Simulation summary

DFT-PBEsol gives TiTa2NbN4 (P2/m) (at 3 GPa) a calculated energy gap of 0.00 eV. optB86b-vdW predicts that orthorhombic ordered Hf$_{0.5}$Zr$_{0.5}$O$_{2}$ (Cmmm) has a calculated energy gap of 3.75 eV. DFT-PBEsol predicts that half-Heusler ErNiBi has a calculated energy gap of 0.00 eV. DFT-r2SCAN predicts that cubic Sc$_{3}$TiN$_{4}$ (Pm$\bar{3}$m) (uniaxially strained by +3% along [111]) has a calculated energy gap of 0.00 eV. WC predicts that hexagonal Ti$_{6}$CoCu (P$\bar{6}$m2) has a calculated energy gap of 0.00 eV. rev-vdW-DF2 gives a free-standing 2D crystal of BaSiCS a calculated energy gap of 0.00 eV. HSE06@PBE gives rhombohedral ordered Ge$_{0.25}$Si$_{0.75}$ (R3m) a calculated energy gap of 1.07 eV. WC gives polarite (BiPd) ((001) in-plane biaxial strain of +1%) a calculated energy gap of 0.00 eV. As measured, unstrained BiPd (orthorhombic, Cmc21) has a band gap of 0 eV (a metal, no gap).